Calculated properties

compound	space group	system	method	remark	result
a free-standing (111) film of 3 cation layers cut from polar orthorhombic (Pca21) HfO2	-	polar axis c, in-plane lattice relaxed, with areas as cut, bare	r²SCAN+rVV10	not checked against measurements	mean QTAIM charge of the cations in cation plane 1 from the surface at the positive end of the polarization 2.63 e; mean QTAIM charge of the cations in cation plane 2 from the surface at the positive end of the polarization 2.66 e; mean QTAIM charge of the cations in cation plane 3 from the surface at the positive end of the polarization 2.63 e
hexagonal HfOsGe	#189	geometry optimized at the r²SCAN level	r2SCAN	-	Sharvin conductance per unit area through the (0001) plane 0.753 ×10¹⁵ S/m²; Sharvin conductance per unit area through the (10-10) plane 0.234 ×10¹⁵ S/m²; Sharvin conductance per unit area through the (11-20) plane 0.232 ×10¹⁵ S/m²; Sharvin conductance per unit area through the (10-11) plane 0.656 ×10¹⁵ S/m²
the gas-phase oxidative addition MoBr4 + H2 → MoH2Br4	-	-	ωB97X-D3(BJ)	-	q_Hirshfeld(Mo) in the first reactant 0.49 e; second-reactant H-H bond length for the bond that reacts 0.76 angstrom; Mayer bond order of the reacting H–H bond in the second reactant 1.00
Ti-doped monoclinic Hf0.5Zr0.5O2 (P21/c) with 6.25% of cation sites substituted	-	film constrained in plane to the (111) net of the polar phase, biaxially strained by +1%, own lowest-energy orientation, alloy modeled by one Hf15Zr15Ti2O64 SQS	LDA	not checked against measurements	direction-averaged clamped-strain static permittivity 20.8; static ε^S_33 in the film frame, long axis at ~55° and twofold axis at ~55° to the film normal, normal within the obtuse monoclinic angle 22.1; tr(ε_∞)/3 5.48; smallest principal value of ε_r^S (static) 17.6; intermediate principal low-frequency dielectric constant at constant strain, ionic plus electronic 21.7; greatest principal value of the static relative permittivity tensor at zero strain change 23.1
the reaction Mo(acac)2* + H* → Mo(acac)* + Hacac* on Mo(321)	-	Hacac: acetylacetone (enol), acac: acetylacetonate	harmonic transition-state theory on RPBE//rev-vdW-DF2	a much lower path may exist; DFT didn't follow the whole path	base-10 logarithm of the per-site forward rate constant in s⁻¹ at 200 °C and unit coverages -6.9; base-10 logarithm of the per-site forward rate constant in s⁻¹ at 300 °C and unit coverages -3.1; base-10 logarithm of the per-site forward rate constant in s⁻¹ at 400 °C and unit coverages -0.4; 300 °C reverse rate constant per site at unit coverages, log10(k/s⁻¹) -4.1
bare α-Al2O3(0001)	-	O atom (in C5HF6O2; bonded to C, and to Al of the surface; one of 2 alike) of reacted hexafluoroacetylacetone (enol) (split into C5HF6O2 (on Al) and H (on O)), coverage 0.73 per nm²	r²SCAN ΔSCF on r²SCAN+rVV10 geometries	its lab check passed, but had no case like this; other products may be lower; less sure, as electrons probably drifted into a level that the hole pulls down	O 1s BE (vs. E_vac of the adsorbate-free surface, one-point calibration to experiment) 538.51 eV; O 1s binding energy shift relative to the substrate peak 3.17 eV; core-hole screening contribution to the O 1s BE shift relative to the substrate signal 0.24 eV
reaction SiHF2Br(g) + e⁻ → SiHFBr⁺(g) + F(g) + 2e⁻	-	-	CCSD(T)//ωB97X-D3(BJ)	not checked against measurements	reaction threshold energy from thermochemistry at 0 K 14.70 eV
α-cristobalite SiO2(101) with single silanols (one OH per surface Si) at 4.9 per nm²	-	reaction O-HfCl3* + glycol → O-HfCl2(OCH2CH2OH)* + HCl (co-reactant's ligand exchange; following O-H* + HfCl4 → O-HfCl3* + HCl; the grafted Hf is bonded to one O and one OH of the surface), cell cross-section 1.63 nm² parallel to the surface	transition-state theory on rev-vdW-DF2//r²SCAN+rVV10	r2SCAN+rVV10 missed its lab check on barriers; a lower path may exist; the products lie above the transition state	log10 k_ads→TS (k in s⁻¹) at 100 °C 4.6; log10 k_ads→TS (k in s⁻¹) at 200 °C 6.2; log10 k_ads→TS (k in s⁻¹) at 300 °C 7.3; log10 k_ads→TS (k in s⁻¹) at 400 °C 8.0
bulk Ge (Fd-3m) containing Sb_Ge defects at a site fraction of 1.56% (6.8×10²⁰ cm⁻³)	-	neutral dopants in a periodic supercell, undoped r2SCAN lattice parameters, without SOC, CBM taken at L	LAK on r²SCAN geometries	not checked against measurements	ε_F − ε_c for rigid undoped-host bands at matched electron concentration 0.374 eV; rigid-band DOS at E_F of the host at the same n-type carrier concentration 4.8e+21 per eV per cm³
cubic Pt3Bi2Se2	#199	geometry optimized at the r²SCAN level	PBEsol + Boltzmann transport with a constant mean free path	the same calculation in r2SCAN missed its lab check	apparent Hall density at T = 295 K based on the magnitude of the average R_H 2.70 ×10²² cm⁻³; Hall mobility per nm of mean free path at 295 K 0.710 cm² V⁻¹ s⁻¹
bare W(110)	-	reaction [C2H3O2]* + Mo(C6H6)2 → [C2H3O2]Mo(C6H6)* + C6H6 at a full inhibitor layer of acetic acid (bound by AcOH → C2H3O2* + ½ H2; 7.4 per nm²), less one molecule per cell,, 1.48 nm² cell	optB88-vdW//r²SCAN+rVV10	not checked against measurements; a structure isn't fully relaxed	net reaction energy with reactants and products at infinite separation 2.07 eV
the aqueous cleavage of the Hf-N bond of Hf(OH)3-NHHf(OH)3 (a cluster model of the oxidised surface of a nitride of Hf) by H3PO4	-	3 further explicit waters, etchant at 1 mol/L, a path on which the metal first binds the new group	ωB97M-V/SMD//B3LYP-D4	this method missed its lab check; includes the metal's uptake of water; the metal may hold too few waters; forms with a further bridge, which can be much lower, were left out	relative Gibbs energy of the pre-reactive complex (25 °C, separated reactants as zero) -138.2 kJ mol⁻¹; first transition-state free energy referenced to the reactants at infinite separation (hafnium–oxygen bond formation, 25 °C) -125.6 kJ mol⁻¹; G_rel of the intermediate after coordination of a new non-water ligand to the metal and before bond cleavage (25 °C, reference: separated reactants) -203.6 kJ mol⁻¹; ΔG_PC relative to isolated reactants (T = 25 °C) -253.9 kJ mol⁻¹
amorphous Ga-Zn-O with Ga:Zn = 1:1	-	Zn atom (bonded to 4 O; to 5 O without the defect; 3.95 Å from the defect) at interstitial H (charge -1; as a hydroxyl; nearest metals Ga at 2.4 Å, Zn at 2.4 Å, Zn at 2.7 Å, Zn at 3.1 Å and Zn at 3.2 Å)	HSE06 on r²SCAN geometries	such values missed their lab check; a learned potential made the glass; metals trap two of the electrons, and in HSE06 such forms are almost never as stable as charge +1; includes a lasting rearrangement of the glass; the sign means little, as η is near 1	QCC C_Q for Zn-67 22.1 MHz
gas-phase oxidative-addition pathway from Rh(CH2CHCH2)(CO) + NH3 to RhH(CH2CHCH2)(NH2)(CO)	-	-	ωB97X-D3(BJ)	-	Hirshfeld charge of the rhodium atom in the product 0.36 e
the aqueous conversion of [In(C9H6NO)(H2O)4]²⁺ (octahedral, singlet, ligand bound by 1 phenolic O and 1 ring N) to [In(C9H6NO)(H2O)5]²⁺ (pentagonal bipyramidal, singlet, ligand bound by 1 phenolic O and 1 ring N)	-	balanced by liquid water; ligand, in any protonation state: 8-hydroxyquinolinate	ωB97M-V/SMD//B3LYP-D4 with 12 explicit outer waters and a learned potential's vibrations	not checked against measurements; unsure by about 10 kJ/mol	standard Gibbs free energy change at 25 °C 34.0 kJ mol⁻¹
2H-molybdenum(IV) selenide	-	germanium-for-selenium substitution, μ_i = μ_i(pure element) for every species	HSE06	not checked against measurements	E_form (E_F at midgap) 2.59 eV; lowest-formation-energy charge state at midgap -1 e; formation energy (charge 0, Fermi level at VBM) 2.78 eV; formation energy (charge -1, Fermi level at VBM) 3.29 eV; formation energy (charge -2, Fermi level at VBM) 4.40 eV
the gas-phase dissociation WF5Cl⁺ → WF5 + Cl⁺	-	-	ωB97M-V//ωB97X-D3(BJ)	not checked against measurements	D(0 K) 4.49 eV
O_i in amorphous InGaZnO4 generated with a cooling rate of 270 K/ps	-	at a site where it rests at charge 0 as a peroxide ion, with O bonded to Ga at 2.05 Å, and O bonded to Zn at 1.98 Å, In at 2.28 Å, In at 2.29 Å, Fermi level at the conduction band minimum, against ½O2	DD-PBE0	a learned potential made the glass; not checked against measurements, and a related check on crystals missed; a single hole may be bound too weakly; one site in one model; includes a lasting rearrangement of the glass; a lower form of another sort isn't counted	charged-state formation energy (q = -1) 0.07 eV
gas-phase reaction TaCl5(NHMe2) → TaCl5 + HNMe2	-	-	PBE0-D3(BJ)	not checked against measurements	bond strength as the dissociation enthalpy at T = 298 K 121.3 kJ mol⁻¹; entropy of reaction, ΔS_rxn (T = 298 K, P = 1 bar) 173 J/(mol K)
hexagonal lanthanum sesquioxide	#164	missing oxygen atom, most favourable atomic arrangement for each defect charge	DD-r²SCAN	the supercell may bias an open shell's anisotropy; not checked against measurements	slope of defect formation energy vs. (001) biaxial tensile strain, charge state +1, Fermi level at VBM -55 meV/%; formation energy change per unit tensile strain under [100] uniaxial stress, q = +1, E_F at the valence band maximum -11 meV/%
layer of atomic O on the Si-terminated tetragonal WSi2(112) surface	-	9.7 O atoms per nm²	BEEF-vdW on rescaled rev-vdW-DF2 geometries	the same calculation in rev-vdW-DF2 missed its lab check on pure metals; the layer reconstructs the surface, and other reconstructions may be lower	mean adsorption energy per O atom (O taken from gaseous H2O minus H2, negative if exothermic) -1.23 eV
wurtzite gallium mononitride	-	lithium-hydrogen pair (Li_{Ga}–H_{i}), overall spin moment 1 μB when the defect charge is 0, 0 μB when it is -1	HISS	from an extrapolated curve; such barriers missed their lab check, and real ones can be far lower	E_b,p (classical, CC diagram, q = -1 before capture) 0.02 eV
gas-phase dissociative ionization e⁻ + TeH(OSiMe3) → TeH + OSiMe3⁺ (rearranged) + 2 e⁻	-	-	ωB97M-V//ωB97X-D3(BJ)	not checked against measurements	reaction threshold energy from thermochemistry at 0 K 8.53 eV
clean Cu(111)	-	C atom (bonded to H and 2 C, and to Cu of the surface; one of 4 alike) of intact adsorbed CpH, at a coverage of 1.14/nm²	r²SCAN+rVV10	-	internuclear distance of the carbon-hydrogen bond 1.08 angstrom; shortest C–C bond length 1.40 angstrom; C-C bond length (max) 1.51 angstrom; C–Cu bond length to the surface 2.20 angstrom; height above the topmost non-hydrogen atom of the adsorbate-free surface 2.3 angstrom
gas-phase dissociative electron attachment e⁻ + SiF2(NHtBu) → SiF2⁻ + NHtBu	-	-	PBE0-D3(BJ)//ωB97X-D3(BJ)	not checked against measurements	reaction threshold energy from thermochemistry at 0 K 1.98 eV
single Ta atom on free-standing monolayer 1H-MoSe2 with a V_MoSe6 vacancy complex (one Mo and its six Se neighbours missing)	-	adsorbed state, relaxed	r²SCAN+rVV10	this method missed its lab check	perpendicular distance from the mid-plane of the sheet 0.61 angstrom
Cu diffusion along the symmetrical [1-10] tilt boundary (Σ = 3, (111) boundary plane) in face-centred cubic Al	-	-	RPBE	the same calculation in r2SCAN missed its lab check	migration energy of the Cu–vacancy pair on Al sites along [1-10] 0.44 eV; migration energy of the Cu–vacancy pair on Al sites along [11-2] 0.44 eV; E_m^[1-10] (Cu interstitial/interstitialcy) 0.41 eV; E_m^[11-2] (Cu interstitial/interstitialcy) 0.41 eV
H-covered Si(001)-2×1	-	loss peak (mostly the Si-H stretch of SiH2 bonded to two Si; the lower in wavenumber of 2 such) in the infrared difference spectrum (after less before, reacting groups only, field normal to the surface, 20 cm-1 line width) of the step H* + H* → H2(g) (with both atoms from the first of two neighbouring top atoms that aren't dimerised (SiH-H and SiH-H); each site atom also has an outer H), 2.4 nm² cell	r²SCAN+rVV10	not checked against measurements; this method's intensities are noisy on Si and Ge, and weak ones by twofold or more; the product may have lower forms	decrease in IR intensity per cell (single-line equivalent, matched by peak height) 3.3 km/mol
amorphous In-Ga-Zn oxide (In:Ga:Zn = 2:1:1)	-	In atom (bonded to 5 O at 2.07 to 2.20 Å), defect-free, quenched sample 5	HSE06 on r²SCAN geometries	such values missed their lab check, which had only other elements; a learned potential made the glass	¹¹⁵In quadrupolar coupling constant C_Q 179 MHz
Al(Me-amd)Cl adsorbed on Al-terminated RuAl(100)	-	Me-amd: N,N'-dimethylacetamidinate	rev-vdW-DF2	-	total net Bader charge summed over the adsorbate atoms -1.94 e; ΔΦ_ads at an area of 1.07 nm² per adsorbate 0.79 eV; highest adsorbate normal-mode frequency (harmonic approximation) 2998 cm-1
the gas-phase dissociation SnEtCl3⁻ → SnCl3 + C2H5⁻	-	-	ωB97M-V//ωB97X-D3(BJ)	not checked against measurements	D(0 K) 4.76 eV
gaseous InMe2(OtBu)	-	-	PBE0-D3(BJ)	-	In-C bond distance, center to ligand 2.139 angstrom; In-O bond distance, center to ligand 2.007 angstrom; q_IAO of the central In 1.09 e; central-atom In charge from Bader charge analysis 1.39 e